Simulation summary

compound; symmetry; case; functional; remark; result
Mg5PbNb2Ir8; Cmmm; middle pair; r2SCAN meta-GGA; doubtful; interaction energy of the pair (negative for attraction) 0.611 eV
copper metagermanate (CuGeO3); C2/m; two-dimensional (2D) nanosheet, 2 layers; r2SCAN meta-GGA; not the ground state; largest spin moment on one atom 0.695 μB
Ca3SnSe4; -; film, in (110) orientation,, about 12 Å thick ({100} on the underlying cubic axes); HSE06 hybrid DFT; -; calculated band gap 1.77 eV
Bi2AsSe; R-3m; neutral antisite As on the Bi sublattice, 28-atom cell; DFT (PBEsol); -; density of states within about 0.4 eV of the Fermi level 0.473 states/eV per atom
CuAlSSe; Ama2; -; DFT (PBEsol); -; volume 19.7 Å³ per atom
Hf2Zr2WC5; R3m; -; HSE06 hybrid DFT; -; density of states within about 0.4 eV of the Fermi level 0.161 states/eV per atom
cubic calcium zirconium hexafluoride; Fm-3m; -; DFT (PBEsol); -; calculated smallest direct gap 7.010 eV
RhPt2Cu8; C2/m; neutral antisite Rh on the Cu sublattice (site 4 of 4), 33-atom cell, from the pure elements; PET-OMat-S (machine-learned potential); -; formation energy 0.31 eV
HfVW2O10; Cm; -; SCAN+rVV10; doubtful: it includes the strain energy of another functional's geometry; formation energy -2.64 eV per atom
La2AuCu4Sn3; C222; Li atom occupying a Cu lattice site (site 1 of 3), 1 in 12; r2SCAN meta-GGA; -; "lattice constant a 6.332 Å; lattice constant b 6.377 Å; lattice constant c 10.42 Å; mean distance from the doped site to its 4 nearest neighbours 2.667 Å; change in volume per atom 0.567 %"
Mg2Zn5O7; Imm2; Cu atom occupying a Zn lattice site (site 1 of 3), 1 in 10; r2SCAN+D3(BJ); -; "net spin moment of the cell 1 μB; largest spin moment on one atom 0.657 μB"
In3AlP2Sb2; P1; Ga substituting for Al (next to 3 P and 1 Sb), 1 in 4; SCAN; doubtful: it includes the strain energy of another functional's geometry; substitution energy 0.54 eV
La3Cu4P4O2; I4/mmm; (101) face, 7.9 Å film; MACE-MPA-0 (machine-learned potential); -; surface energy 0.89 J/m²
Fe4CoSi; P4/mmm; (110) face, 7.9 Å film; HISS; -; calculated band gap 0.00 eV
SrRh2As2; I4/mmm; Sb substituting for As, 1 in 10; MACE-MPA-0 (machine-learned potential); -; substitution energy 0.30 eV
Pt4Ni3Al2; C2/m; Au atom occupying a Pt lattice site (next to 4 Al, 4 Ni and 4 Pt), 1 in 16; DFT (PBEsol); -; substitution energy 0.68 eV